Calculated properties

GeNi$_3$Rh$_4$(100) surface (I4/mmm), 9.5 Å film / DFT (r2SCAN) (remark: doubtful) / surface energy 2.06 J/m2
CoFe$_2$Mn(110) surface (Pmm2), 7.9 Å film / PET-OMat-S (machine-learned potential) / surface energy 2.63 J/m2
VGe$_2$ (vanadium digermanide) (I4/mmm), (100) surface, 9.7 Å film / optPBE-vdW (remark: doubtful: it includes the strain energy of another functional's geometry) / surface energy 1.74 J/m2
CaNiSi$_3$(100) surface (I4mm), 4.0 Å film / hybrid DFT (HSE06) (remark: doubtful: it includes the strain energy of another functional's geometry) / surface energy 1.13 J/m2
Ge$_5$SSe$_3$Te(11-20) surface (R3m), 4.0 Å film / DFT (r2SCAN) / surface energy 0.19 J/m2
AgInSe$_2$ (silver indium diselenide) (R3m), (11-20) surface, 4.3 Å film / vdW-DF-C09 (remark: doubtful: it includes the strain energy of another functional's geometry) / surface energy 0.36 J/m2
Ti2TaNbC4 (P4mm), (110) surface, 6.6 Å film / hybrid DFT (HSE06) (remark: doubtful: it includes the strain energy of another functional's geometry) / surface energy 1.71 J/m2
BaAgVTe3 (P21/m), (010) surface, 8.5 Å film / hybrid DFT (HSE06) (remark: doubtful: it includes the strain energy of another functional's geometry) / surface energy 0.42 J/m2
BaCd$_2$Cs$_2$O$_4$(010) surface (C2/m), 5.9 Å film / rVV10 (remark: doubtful: it includes the strain energy of another functional's geometry) / surface energy 0.57 J/m2
Ru3Ga2Al (Cmmm), (010) surface, 19.0 Å film / hybrid DFT (HSE06) (remark: doubtful: it includes the strain energy of another functional's geometry) / surface energy 1.98 J/m2
Al$_3$AsGa$_2$P$_4$(010) surface (Imm2), 5.8 Å film / DFT (PBEsol) / surface energy 0.96 J/m2
IrRhAl4 (C2/m), (010) surface, 3.6 Å film / optB88-vdW (remark: doubtful: it includes the strain energy of another functional's geometry) / surface energy 1.72 J/m2
Rh$_2$Ti(100) surface (Pnma), 10.5 Å film / HSE12s (remark: doubtful: it includes the strain energy of another functional's geometry) / surface energy 2.65 J/m2
CrRh (P4/mmm), (110) surface, 5.5 Å film / MACE-MPA-0 (machine-learned potential) / surface energy 2.21 J/m2
RhSnSr(100) surface (P4/nmm), 6.7 Å film / DFT (PBEsol) / surface energy 0.78 J/m2
AlPt$_6$Y$_2$(001) surface (C2/m), 6.0 Å film / r2SCAN+SOC (remark: doubtful: it includes the strain energy of another functional's geometry) / surface energy 0.98 J/m2
Ca$_2$Pd$_3$Sb(10-10) surface (P6$_3$/mmc), 4.8 Å film / PET-OMat-S (machine-learned potential) / surface energy 0.86 J/m2
MoSi$_4$Ti(001) surface (C2/m), 21.2 Å film / DFT (r2SCAN) / surface energy 1.32 J/m2
WRu2Zn (P4/mmm), (110) surface, 8.6 Å film / hybrid DFT (HSE06) (remark: doubtful: it includes the strain energy of another functional's geometry) / surface energy 2.63 J/m2
Al$_2$PdTi$_3$(100) surface (Cmmm), 3.8 Å film / DFT (PBEsol) / surface energy 1.98 J/m2
Au$_4$Ca$_5$Pd(110) surface (P4/mmm), 10.0 Å film / PET-OMAD-S (machine-learned potential) / surface energy 0.62 J/m2
Ag$_2$GeHgS$_3$Se(010) surface (Cm), 7.9 Å film / DFT (r2SCAN) / surface energy 0.30 J/m2
CSY$_2$(11-20) surface (P6$_3$/mmc), 7.3 Å film / r2SCAN+rVV10 (remark: doubtful: it includes the strain energy of another functional's geometry) / surface energy 1.69 J/m2
CCaNNi(100) surface (P4/nmm), 5.1 Å film / MACE-MPA-0 (machine-learned potential) / surface energy 1.13 J/m2
Fe$_2$NiPt(100) surface (I-4m2), 7.3 Å film / hybrid DFT (HSE06) (remark: doubtful: it includes the strain energy of another functional's geometry) / surface energy 1.94 J/m2
BeCd2O3 (Cmc21), (110) surface, 10.0 Å film / DFT (r2SCAN) / surface energy 1.91 J/m2
CdSe$_3$TeZn$_3$(11-20) surface (P3m1), 8.2 Å film / hybrid DFT (HSE06) / surface energy 0.16 J/m2
Ti2W2C3 (C2/m), (001) surface, 10.3 Å film / DFT (r2SCAN) / surface energy 2.77 J/m2
PdRh$_2$Ti$_3$(110) surface (P4/mmm), 8.2 Å film / DFT (PBEsol) / surface energy 2.07 J/m2
CuNiSi$_2$Y(100) surface (I-4m2), 9.8 Å film / DFT (r2SCAN) / surface energy 1.88 J/m2
V5Se2S2 (C2/m), (001) surface, 6.4 Å film / r2SCAN+D3(BJ) (remark: doubtful: it includes the strain energy of another functional's geometry) / surface energy 0.85 J/m2
NiRh$_3$(110) surface (Pmmm), 6.5 Å film / PET-OMat-S (machine-learned potential) / surface energy 1.96 J/m2